We ran GGA-PBEsol on a vanadium-for-zirconium substitution (site 2 of 2) in Zr3Lu4O12 (P-1) (1-in-6 replacement) and found that its energy of substitution is 4.0 eV.
When a La2SrP(11-20) slab (R3m) (8.1 Å thick) is calculated with HSE (remark: doubtful: it includes the strain energy of another functional's geometry), the surface energy γ is 0.7 J/m2.
When the (11-20) surface of Ga5N2PAs2 (R3m) (3.6 Å film) is calculated with HSEsol (remark: doubtful: it includes the strain energy of another functional's geometry), the surface energy γ is 0.3 J/m2.
When TiNb2Ta2C5 (R3m) is calculated with r²SCAN, the a-axis length is 3.146 Å and the lattice parameter c is 38.46 Å.
When an Al4Ni(1 1 0) slab (I4/mmm) (5.9 Å thick) is calculated with HISS, the work function is 4.5 eV.
When the point defect W_Ti (7-fold site) in NiPdTi2Si4 (Pm) (1-in-8 replacement) is calculated with PET-MAD-S 1.6 (machine-learned potential) (remark: doubtful: it relaxed to a cell whose proportions differ from the given one's by over 8%), the energy of substitution is 2.0 eV.
We ran AM05 on the (110) surface of RuCoGaGe (F-43m) (6.2 Å film) and found that its calculated energy band gap is 0.0 eV.
When Zn2Ag7Ca3 (C2/m) is calculated with GGA-PBEsol, the density of states N(E) averaged over approximately E_F ± 0.4 eV is 0.479 states/eV per atom.